First-principles data

gas-phase reaction ReCp(vtms)(CO)2 → ReCp(CO)2 + SiMe3(vinyl), vtms: vinyltrimethylsilane
functional: PBE0-D3(BJ)
shortest Re-C bond length to the leaving ligand in the reactant: 2.206 Å
max. Re-C bond length, leaving ligand in reactant: 2.250 Å
total Wiberg-Mayer bond order to the leaving ligand: 1.04
QTAIM charge of the leaving ligand in the reactant: -0.24 e
De to unrelaxed fragments: 323 kJ/mol